* wurtzite GaN (space group P6₃mc, #186), Li-H pair (Li_Ga–Hᵢ), charge +1, spin 1, about Cs symmetry, nucleus: Ga with 4 N at 1.91 to 1.96 Å, 3.84 Å from the atom with the most spin, mean of 2 alike: HSE (remark: the isotropic part lacks core polarization) A_iso(⁶⁹Ga) -6.85 MHz, dipolar hyperfine coupling T(⁶⁹Ga) (A∥ = A_iso + 2T) 0.59 MHz
* HfZrO4 (space group Pc), Al on Zr's site next to C on O's site, polar orthorhombic phase, Hf and Zr in alternate (001) planes, charge 0, spin 1/2, on the O site with 1 Hf and 2 Zr at a mean 2.11 Å, about C1 symmetry, nucleus: Zr with 7 O at 2.11 to 2.29 Å, 3.09 Å from the atom with the most spin: DD-PBE0 on HSE06 geometries (remark: the isotropic part lacks core polarization) ⁹¹Zr anisotropic hyperfine coupling constant b (A∥ = a + 2b) -1.25 MHz
* vacuum-separated HfO₂ (101) slab containing 6 cation planes and constructed from the tetragonal structure (space group P42/nmc), indexed on a 3.6 × 3.6 × 5.2 Å cell, with 2 H2O taken up on each face, doped with 1 La for Hf and 1 interstitial H per 45 Å² cell, dopants in the outermost cation layer at the face with the lower vacuum level before doping: r²SCAN+rVV10 (remark: not checked against measurements; includes the doped film's leaving its phase; sensitive to the arrangement of H) doping-induced change in the vacuum-level step (face with the higher undoped vacuum level minus face with the lower) 2.53 eV
* gas-phase ligand exchange PtH(MeCp)(CH3)2 + AlH3 → PtH2(MeCp)(CH3) + AlH2(CH3): transition-state theory with Eckart tunneling on ωB97M-V//ωB97X-D3(BJ) (remark: not checked against measurements) log10 of the reaction efficiency k/k_coll at 100 °C in the high-pressure limit -9.5, log10 of the reaction efficiency k/k_coll at 200 °C in the high-pressure limit -8.5, log10 of the reaction efficiency k/k_coll at 300 °C in the high-pressure limit -7.9, log10 of the reaction efficiency k/k_coll at 400 °C in the high-pressure limit -7.4
* hcp Zr (303̄4)[12̄10] symmetric tilt boundary: LAK + Landauer transport (remark: the same calculation in r2SCAN missed its lab check) resistance-area product 3.21 fΩ m², R̄ 61.8 %, Landauer conductance per unit area 0.1924 ×10¹⁵ S/m²
* amorphous oxide of In and Zn in the atomic ratio 2:1, In atom (bonded to 5 O; 3.49 Å from the defect) at an O vacancy (charge +2; the missing O was bonded to 3 In; nearest metals In at 2.0 Å, In at 2.5 Å, In at 3.4 Å, In at 3.5 Å and In at 3.7 Å): HSE06 on r²SCAN geometries (remark: such values missed their lab check, which had only other elements; a learned potential made the glass) indium-115 quadrupolar coupling C_Q -129 MHz
* O vacancy with 2 N in place of 2 O beside it near the interface of orthorhombic Hf0.5Zr0.5O2(100) on amorphous Al2O3, 0.7 Å from interface 1 on the amorphous Al₂O₃ side: TASK (remark: one site in one model; one charge is only metastable; the same calculation in HSE06 missed its lab check) (-1/-2) charge transition level above the VBM of orthorhombic Hf₀.₅Zr₀.₅O₂ 5.31 eV
* CpH(ads) → Cp(ads) + H(ads) on Rh(100): RPBE//rev-vdW-DF2 forward barrier Ea,fwd, referenced to the adsorbed reactant 0.25 eV, transition-state level on the energy profile, with the gas-phase reactant as zero -0.88 eV
* GeTe (space group R3m, #160), polar rhombohedral structure, [101̄1̄] uniaxial tension, remaining stresses fully relaxed: r²SCAN lateral strain ε_lat normal to the plane containing the load axis and [1̄21̄0] at 1% longitudinal tensile strain -0.2 %, lateral strain ε_lat normal to the plane containing the load axis and [1̄21̄0] at 2.5% longitudinal tensile strain -0.5 %, lateral strain ε_lat normal to the plane containing the load axis and [1̄21̄0] at 5% longitudinal tensile strain -0.8 %, lateral strain ε_lat normal to the plane containing the load axis and [1̄21̄0] at 5.6% longitudinal tensile strain -0.8 %, lateral strain ε_lat normal to the plane containing the load axis and [1̄21̄0] at 6.2% longitudinal tensile strain -0.9 %, lateral strain ε_lat normal to the plane containing the load axis and [1̄21̄0] at 6.9% longitudinal tensile strain -0.9 %
* rutile GeO₂ (P42/mnm) doped with W on 4.17% of the Ge sites (1.5×10²¹ cm⁻³), periodic array of neutral dopants, undoped r2SCAN lattice, site symmetry mmm, no SOC: r²SCAN (remark: not checked against measurements; another form is close in energy, and other methods may prefer it; dopant states pin the Fermi level, so the carrier count is an estimate) computed average energy of the spin-majority W d gap state, referenced to the valence-band maximum 1.69 eV, computed bottom of the majority-spin W d level in the gap, above the valence band edge 1.68 eV, computed top of the majority-spin W d level in the gap above the valence band edge 1.70 eV, fractional occupation of the majority-spin W d level within the gap 100 %, share on W of the majority-spin W d level in the gap 77 %
* Al₇GaN₈ (space group Cm, #8), Er atom occupying an Al lattice site (ErAl), ordered alloy, Wyckoff position 2a, coordinated by 4 N at an average distance of 1.90 Å: HSE (remark: this charge state isn't settled) minimum Er–N interatomic distance in charge state 0 2.16 Å, Er displacement from the ideal lattice site, charge state 0 0.05 Å
* a bilayer of GaSe-type GaInS2 (S-Ga-In-S from the bottom) on GaSe-type GaInS2 (S-In-Ga-S from the bottom) sliding from AbbA BaaB to AbbA CbbC stacking, sites lettered from the bottom, anions in capitals: r²SCAN+rVV10 (remark: not checked against measurements) a (fixed at the monolayer value) 3.709 Å, magnitude of the electrostatic potential step across a lone GaSe-type GaInS2 layer on this lattice 0.405 V, interlayer binding energy (in AbbA BaaB stacking) 15.10 meV/Å², sliding barrier out of AbbA BaaB stacking 17.26 meV per unit cell, sliding barrier per area (out of AbbA BaaB stacking) 1.448 meV/Å², ΔE_slide from AbbA CbbC stacking 15.75 meV per unit cell